Calculated properties

HSE06 run on Ba1 Hf1 Nb1 O6 Pb1 (F-43m, No. 216) finished: calculated band gap = 0.0 eV
HSE06 run on TiNb2Cu (P4mm), (110) surface, 6.9 Å film finished: calculated band gap = 0.0 eV
r²SCAN run on Ir1 Nb2 Si2 (P4/mbm, No. 127), (100)-oriented surface, 9.2 Å thin film finished: calculated band gap = 0.0 eV
r²SCAN run on Cu1 Fe1 O3 S1 Sr2 (P4/nmm, No. 129) (remark: doubtful: a reported test of magnetic order or of stability may not show what is said of it) finished: calculated band gap = 0.0 eV
HSE06 run on Mg1 S1 Se2 Zn2 (P3m1, No. 156), (11-20)-oriented surface, 4.0 Å thin film finished: calculated band gap = 3.6 eV
MS2 run on As2 Rh1 (P2_1/c, No. 14), (001)-oriented surface, 8.4 Å thin film finished: calculated band gap = 0.0 eV [observed: bulk As2 Rh1 (P21/c): optical gap = 1.15 eV (300 K, direct)]
BEEF-vdW run on Br1 H2 Lu1 (R-3m, No. 166), freestanding sheet, 1-layer slab finished: calculated band gap = 2.0 eV
r²SCAN run on Mg1 P2 Sr2 (Cmc2_1, No. 36) finished: calculated band gap = 1.6 eV
HSE06 run on Ti3SiC (Pnma), (001) surface, 11.8 Å film finished: calculated band gap = 0.0 eV
r²SCAN+rVV10 run on Pb3 Se4 Sn1 (I4/mmm, No. 139), (100)-oriented surface, 15.2 Å thin film finished: calculated band gap = 0.5 eV
HSE06 run on Fe1 V2 (P-3m1, No. 164), (11-20)-oriented surface, 8.1 Å thin film finished: calculated band gap = 0.0 eV
r²SCAN run on Ni1 Po1 (P6_3/mmc, No. 194), (10-10)-oriented surface, 3.6 Å thin film finished: calculated band gap = 0.0 eV
HSE06 run on La2 Rh1 (R-3m, No. 166), (11-20)-oriented surface, 4.2 Å thin film finished: calculated band gap = 0.0 eV
HSE06 run on Co4 Ir4 Nb1 Ti3 (Imm2, No. 44) finished: calculated band gap = 0.0 eV
r²SCAN run on Ag1 Ir2 Mg6 (P-3m1, No. 164), (0001)-oriented surface, 8.5 Å thin film finished: calculated band gap = 0.0 eV
LDA (VWN) run on B2 RhIn finished: calculated band gap = 0.0 eV
PBEsol run on Be2Zr (P6/mmm) finished: calculated band gap = 0.0 eV
HSE06 run on Au1 Sb1 Sn4 (C2/c, No. 15), (001)-oriented surface, 5.9 Å thin film finished: calculated band gap = 0.0 eV
HISS+SOC run on Bi2 S2 Te1 (R-3m, No. 166), freestanding sheet, 1-layer slab finished: calculated band gap = 0.7 eV
HSE06 run on Al1 As2 Ga2 In1 Sb2 (C2/m, No. 12) finished: calculated band gap = 0.0 eV
LDA run on Ir2 Ni1, slab cut parallel to the (001) plane, parent-cubic {110} orientation, with a thickness of about 12 Å finished: calculated band gap = 0.0 eV
HSE06 run on SiTe (R-3m), sheet, 3 layers finished: calculated band gap = 0.0 eV [observed: bulk SiTe (amorphous): optical gap = 1.24 eV (mobility edge to mobility edge transition, pump-probe reflectivity)]
HSE06 run on Pb3 S2 Se1 (P2_1/m, No. 11), (010)-oriented surface, 6.0 Å thin film finished: calculated band gap = 2.1 eV
HSE06 run on MnFe (P-6m2) finished: calculated band gap = 0.0 eV
r²SCAN run on ZrRhAs (P-62m), (10-10) surface, 5.7 Å film finished: calculated band gap = 0.0 eV
HSEsol run on Cl2 F1 Pb1 (I4/mmm, No. 139) finished: calculated band gap = 1.5 eV
HSE06 run on Mg1 N2 Zr1, slab cut parallel to the (001) plane, t_film ≈ 11 Å, surface ∥ parent {11-20}_hex, Cu replacing the outermost Mg finished: calculated band gap = 0.0 eV
LDA run on Hf1 S2 Se2 V1 (Pm, No. 6), freestanding sheet, 2 ML finished: calculated band gap = 0.0 eV
N12 run on Mo5 Ni4 Ru6 Ta1 (Fmm2, No. 42) finished: calculated band gap = 0.0 eV
HSE06 run on Cs2 Se1 Te2 (Cmc2_1, No. 36) finished: calculated band gap = 1.3 eV
HSE06 run on Cu2CdGeS3Se (Cm), (010) surface, 11.7 Å film finished: calculated band gap = 2.0 eV
HSE12s run on In2 Sn1 Sr1 Zn1 (I4mm, No. 107), (100)-oriented surface, 4.7 Å thin film finished: calculated band gap = 0.0 eV